{"compound": "FeSi2 (iron silicide)", "space_group": "P6/mmm, hexagonal", "method": "PBEsol+DMFT", "maximum long-time d-shell magnetic moment in the paramagnetic phase [Bohr magnetons]": 1.706, "largest instantaneous d-electron local moment [Bohr magnetons]": 2.264, "m*/m_band": 4.358}
{"compound": "intermetallic Ta3Pd", "space_group": "Cmmm, orthorhombic", "system": "at p = 4 GPa", "method": "PBEsol+DMFT", "maximum long-time d-shell magnetic moment in the paramagnetic phase [Bohr magnetons]": 0.019, "largest instantaneous d-electron local moment [Bohr magnetons]": 0.798, "m*/m_band": 1.004}
{"compound": "CsHgCoH6 (cesium mercury cobalt hydride)", "space_group": "P312, trigonal", "system": "at p = 3 GPa", "method": "PBEsol+DMFT", "maximum long-time d-shell magnetic moment in the paramagnetic phase [Bohr magnetons]": 0.034, "largest instantaneous d-electron local moment [Bohr magnetons]": 1.192}
{"compound": "CrCo2PtN (chromium cobalt platinum nitride)", "space_group": "P4/mmm, tetragonal", "method": "PBEsol+DMFT", "maximum long-time d-shell magnetic moment in the paramagnetic phase [Bohr magnetons]": 1.450, "largest instantaneous d-electron local moment [Bohr magnetons]": 2.463, "m*/m_band": 2.209}
{"compound": "TiAlO3 (titanium aluminum oxide)", "space_group": "R-3, rhombohedral", "system": "+1.5% biaxial strain in (0001), no Poisson relaxation", "method": "PBEsol+DMFT", "maximum long-time d-shell magnetic moment in the paramagnetic phase [Bohr magnetons]": 0.676, "largest instantaneous d-electron local moment [Bohr magnetons]": 1.355, "m*/m_band": 2.358}
{"compound": "intermetallic ZrNi2In5", "space_group": "I4/mmm, tetragonal", "method": "PBEsol+DMFT", "maximum long-time d-shell magnetic moment in the paramagnetic phase [Bohr magnetons]": 0.033, "largest instantaneous d-electron local moment [Bohr magnetons]": 0.931, "m*/m_band": 1.122}
{"compound": "Co2B3 (cobalt boride)", "space_group": "P6_3/mmc, hexagonal", "method": "PBEsol+DMFT", "maximum long-time d-shell magnetic moment in the paramagnetic phase [Bohr magnetons]": 0.088, "largest instantaneous d-electron local moment [Bohr magnetons]": 1.420, "m*/m_band": 1.214}
{"compound": "Mn2CoPd9", "space_group": "P4/mmm", "method": "PBEsol+DMFT", "maximum long-time d-shell magnetic moment in the paramagnetic phase [Bohr magnetons]": 4.086, "largest instantaneous d-electron local moment [Bohr magnetons]": 4.170}